Calculated properties

[HSE06+D3(BJ)] interstitial H near the interface of amorphous HfO2 on monolayer WSe2, 0.3 Å into the monolayer WSe2 from interface 1, bonded to 1 O at charge +1, bonded to 1 Hf at charge -1 (remark: one site in one model; one charge is only metastable; this method missed its lab check): Fermi level at the +1/0 charge-state crossover, relative to the monolayer WSe2 VBM = 3.19 eV, ε(+1/0) below the CBM of monolayer WSe2 = -1.44 eV, E(+1/0) − E_V, with E_V of amorphous HfO2 = 5.55 eV, E_CBM(a-HfO2) − ε(+1/0) = 0.00 eV, Fermi level at the 0/-1 charge-state crossover, relative to the monolayer WSe2 VBM = -0.01 eV, ε(0/-1) below the CBM of monolayer WSe2 = 1.76 eV
[r²SCAN+rVV10] Si(110):H (1 H per top Si), etch step (*Si)(*SiH)2Si• + CH3F(g) → (*Si)(*SiH)2SiF + CH3(g) (the dangling bond taking F from CH3F), simulation cell of 1.25 nm²: change in the slab's outward dipole per simulation cell on going from the unreacted surface to the saddle point = 0.34 e Å, q_Hirshfeld(reacting Si, TS) = 0.08 e, q_Hirshfeld(reacting C, TS) = -0.01 e, q_Hirshfeld(reacting F, TS) = -0.12 e, shift in the out-of-plane dipole per cell relative to the pre-step surface (positive toward vacuum, after reaction and loss of any volatile product) = -0.09 e Å
[collision-limit rate theory on r²SCAN-D4//ωB97X-D3(BJ)] gas-phase protolysis Cu(dmap)2 + H2O2 → Cu(dmap)(OOH) + Hdmap, Hdmap: 1-dimethylamino-2-propanol, dmap: 1-dimethylamino-2-propoxide (remark: the same calculation in ωB97M-V missed its lab check on rates; no saddle was found, and the real rate may be far lower): log10 rate constant (upper bound, cm3 molecule-1 s-1, 100 °C, high-P limit) = -15.3, log10 rate constant (upper bound, cm3 molecule-1 s-1, 200 °C, high-P limit) = -13.5, log10 rate constant (upper bound, cm3 molecule-1 s-1, 300 °C, high-P limit) = -12.3, log10 rate constant (upper bound, cm3 molecule-1 s-1, 400 °C, high-P limit) = -11.5
[HSE06 on r²SCAN geometries] amorphous In-Ga-O with In:Ga = 1:1, O atom (bonded to 1 In and 2 Ga at 1.89 to 2.11 Å), pristine structure from quench run 8 (remark: such values missed their lab check; a learned potential made the glass): ¹⁷O QCC (C_Q) = -3.11 MHz
[rev-vdW-DF2] monolayer GaSe-type AlSe on a polar monolayer of CuInP2Se6, √3×√3 on 1×1 cells, rotated by 30°, the polar layer strained to fit, the polar layer's dipole towards GaSe-type AlSe, which lies on its side with the Cu (remark: not checked against measurements): electrostatic potential offset of the upper vacuum from the lower vacuum = 0.318 V
[DD-RSH-CAM] stibnite S3Sb2 (Pnma), point defect Er_Sb, Wyckoff position 4c, coordinated by 5 S at an average distance of 2.70 Å: d_NN(Er–S) at q = +2 = 2.69 angstrom, distance of the Er atom from the lattice site, charge +2 = 0.88 angstrom, d_NN(Er–S) at q = 0 = 2.75 angstrom, distance of the Er atom from the lattice site, charge 0 = 0.43 angstrom, d_NN(Er–S) at q = -2 = 2.75 angstrom, distance of the Er atom from the lattice site, charge -2 = 0.42 angstrom
[hybrid DFT (HSE06)] wurtzite AlN, Ge_Al–H_i pair, charge -1, spin 1/2, about Cs symmetry, nucleus: Ge with 1 H at 1.66 Å and 3 N at 2.01 to 2.10 Å, part of the defect and with the most spin (remark: this charge is never the stable one): ⁷³Ge NQCC (eQV_zz/h) = 29.9 MHz, quadrupolar asymmetry parameter η_Q = 0.65, integrated spin magnetization in the atom's Voronoi volume = 0.300 electrons, net s-electron spin within the atom's projector augmented-wave sphere = 0.259 electrons, atomic p spin population ρ_p (PAW sphere) = 0.030 electrons, integrated d spin density inside the atomic PAW sphere = -0.002 electrons
[PBEsol ΔSCF on r²SCAN+rVV10 geometries] p(2×1)-O/W(110) (0.5 ML, threefold hollow), surface W atom (bonded to O and 10 W, and to N of the adsorbate; 1.0 Å below the adsorbate-free surface's top heavy atom; one of 2 alike) beside the adsorbed product of the step Hf(NMe2)4 → Hf(NMe2)3* + NMe2*, adsorption density 0.88 nm⁻² (remark: its lab check passed, but had no case like this; the product may have lower forms): W 4f7/2 binding energy (referenced to the Fermi level, calibrated to one measured line) = 31.52 eV, W 4f7/2 binding energy shift relative to the substrate peak = 0.13 eV
[hybrid DFT (HSE06)] h-BN (P63/mmc), Be_B–C_N pair, at the measured lattice, charge 0, spin 1, about C2v symmetry, nucleus: N with 3 B at 1.44 to 1.46 Å, 2.4 Å from the atom with the most spin, mean of 2 alike (remark: the ground state is unsure): atomic p spin population ρ_p (PAW sphere) = 0.055 electrons
[PBEsol ΔSCF on r²SCAN+rVV10 geometries] Si0.5Ge0.5(100)-(2×1), with one Cl on each dimer atom, C atom (in C2H6, which has no bond to the surface; bonded to 3 H and C; one of 2 alike) of reacted InMe3 (split into CH3ClIn (with Cl from the slab, on Si) and C2H6 (with no bond to the surface)), coverage 0.82 per nm² (remark: not checked against measurements; one random arrangement of the alloy; other products may be lower): C 1s XPS chemical shift vs. gas-phase In(CH3)3 (C bonded to 3 H and In) = 0.20 eV
[ωB97M-V//r²SCAN+rVV10] β-ZrF4(100) plus one ZrF4 formula unit, reaction Zr* + 4 F* + Hacnac(g) → ZrF3(acnac)(g) + HF(g) (acnac = 4-iminopent-2-en-2-olate) at the added Zr atom (originally bonded to 6 F), surface area of 1.54 nm² per cell (remark: r2SCAN+rVV10 missed its lab check on which materials etch): overall reaction energy per removed atom = 1.85 eV
[DFT (PBEsol)] lone Zr adatom at a step of V(110) whose edge runs along a close-packed row (remark: the same calculation in r2SCAN+rVV10 missed its lab check on metal adatoms): adatom adsorption energy at the lower step edge, referenced to the isolated atom (negative if bound) = -7.301 eV
[DFT (r2SCAN)] wurtzite BeO with Zn on 25% of the cation sites, stress-free, one quasi-random Be36Zn12O48 cell, single domain (remark: not checked against measurements): piezoelectric stress coefficient e33 = 0.55 C/m², piezoelectric stress coefficient e31 = -0.32 C/m², piezoelectric stress coefficient e15 = -0.16 C/m², effective piezoelectric stress coefficient e31,f of a clamped film = -0.48 C/m²
[r²SCAN+rVV10//rev-vdW-DF2] AlCpI2 adsorbed on Al/Cu-terminated η2-CuAl(001) (axes b < c < a) (remark: the same calculation in rev-vdW-DF2 missed its lab check; an adsorbate's ring lies on the surface, and has nearly left its metal): binding energy to the surface (negative if bound) = -2.62 eV, E_f (vs. Al(s), CH4(g), HI(g), H2(g)) = 1.82 eV
[r²SCAN+rVV10 on rescaled rev-vdW-DF2 geometries] interstitial O atom in the subsurface layers of the Al/Ru-terminated RuAl(110) slab, least strongly bound atom of the O adlayer (10.5 nm⁻², 8 per cell), lowest-energy site at a depth of 2.15 to 4.3 Å, other adatoms remaining on the surface (remark: the same calculation in rev-vdW-DF2 missed its lab check on pure metals; the slab may have a lower magnetic state): energy difference ΔE with respect to O at the surface adsorption site = 1.76 eV
[r²SCAN+rVV10] short-circuited Mo(110)/wurtzite Al0.75Y0.25N(0001)/Mo(110) capacitor, 8 cation planes thick, ordered alloy with zigzag chains of the minority cation, bcc Mo strained to the film, single domain (remark: not checked against measurements): electrode ε_2 (lower principal value, matched to film, tensile +) = -5.1 %, electrode ε_1 (higher principal value, matched to film, tensile +) = 2.3 %
[hybrid DFT (HSE06)] bixbyite O3Sc2, point defect Pt_Sc, Wyckoff 24d, CN = 6 (O), d_avg = 2.12 Å: d_NN(Pt–O) at q = +3 = 1.88 angstrom, distance of the Pt atom from the lattice site, charge +3 = 0.00 angstrom, d_NN(Pt–O) at q = +2 = 1.96 angstrom, distance of the Pt atom from the lattice site, charge +2 = 0.03 angstrom, d_NN(Pt–O) at q = +1 = 2.03 angstrom, distance of the Pt atom from the lattice site, charge +1 = 0.06 angstrom
[HSE06 on r²SCAN geometries] amorphous In-Zn-O with In:Zn = 1:2, In atom (bonded to 4 O; to 5 O without the defect; 1.85 Å from the defect) at an O vacancy with one H 2.6 Å away (charge -1; as H on metal; the missing O was bonded to 2 In and 1 Zn; the metals nearest to the vacant site are Zn at 1.7 Å, In at 1.7 Å, In at 1.9 Å, In at 3.2 Å and Zn at 3.7 Å) (remark: such values missed their lab check, which had only other elements; a learned potential made the glass; metals trap two of the electrons, and in HSE06 such forms are almost never as stable as charge +1): ¹¹⁵In quadrupole coupling C_Q (eQV_zz/h) = -139 MHz
[LC-ωPBE-D3(BJ)/SMD//B3LYP-D4] In–Sb bond oxidation in In(OH)2(H2O)-SbH2 (InSb cluster model) by aqueous H2O2, stepwise oxidation mechanism, 3 additional explicit waters, etchant concentration 1 mol/L (remark: this method missed its lab check; the metal has fewer neighbors than in many solids, so may react far more easily than its film; the metal may hold too few waters; ωB97M-V's barriers on metals are below measured ones): common logarithm of the transition-state theory (TST) rate per bond per second in 1 molar etchant at 25 °C = -10.2
[G0W0@ωB97X-D3(BJ)//ωB97X-D3(BJ)] gaseous [AlF3]2, name: aluminium trifluoride dimer: binding energy of occupied level 1, counted from the highest, with levels of like energy grouped = 15.8 eV
[hybrid DFT (HSE06)] sinoite (N2OSi2), point defect Ca_i, most stable configuration on the diffusion path (remark: not checked against measurements): lowest of the three principal elastic dipole components, charge +2, Fermi level pinned to the VBM (positive = lattice dilation) = -3.2 eV, second-largest principal value of the elastic dipole tensor P_ij at q = +2 with the Fermi level at the valence band edge (positive sign for expansion) = -1.7 eV, largest principal value of the elastic dipole tensor in charge state +2 with the Fermi level at the VBM (positive for lattice expansion) = 4.9 eV
[HISS] Si dangling bond (backed by three C) with added NH2 near the interface of Al2O3 on 4H-SiC(0001), at a depth of 0.9 Å in 4H-SiC, measured from interface 1 between its Si face (0001) and Al2O3 (remark: one site in one model; shallow levels aren't counted; a lower structure may be missing; the passivant also bonds to other atoms; its depth differs with its charge): stable charge state q for all Fermi levels in the 4H-SiC gap = 0.00 e
[HSE06 ΔSCF on r²SCAN geometries] wurtzite GaN, point defect Ta_i, charge +3, atom: N with 1 Ta at 1.97 Å and 3 Ga at 1.98 to 1.99 Å, 2.0 Å from the defect (remark: such values missed their lab check; metastable, as the same atoms form a lower defect): N 1s BE shift vs. pristine crystal = 1.31 eV
[r²SCAN on r²SCAN+rVV10 geometries] clean β-Si3N4(0001) slab, C atom (in C4F5; bonded to F and 2 C; one of 2 alike) of reacted octafluorocyclobutane (split into C4F5 (on N and Si) and 3 × F (on Si)), adsorption density 0.67 nm⁻² (remark: the surface is metastable, as it has a lower form; other products may be lower): Q_Bader of C (ground state) = 0.64 e, spread of initial-state C 1s binding-energy shifts over like sites (maximum minus minimum) = 0.25 eV